Calculated properties

compound & symmetry & case & functional & remark & result \\
\hline
KH$_4$MnO$_2$Cl$_3$ & No. 2 & N substitutional on O (site 2 of 2), 1 of 8 replaced & DFT-HSE06 & - & calculated largest eigenvalue gap in the neighborhood of the Fermi level 2.475 eV; calculated HOMO-LUMO energy gap ΔE$_{HL}$ 2.475 eV; net magnetic moment of the simulation cell (spin only) 19 μ_B; largest single-site spin moment (m$_{max}$) 4.423 μ_B \\
CsMnBiCl$_6$ (cesium manganese bismuth chloride) & No. 149 & (11$\bar{2}$0) surface, t$_{film}$ = 6.8 Å & r2SCAN+rVV10 & doubtful: it includes the strain energy of another functional's geometry & surface energy 0.17 J m-2 \\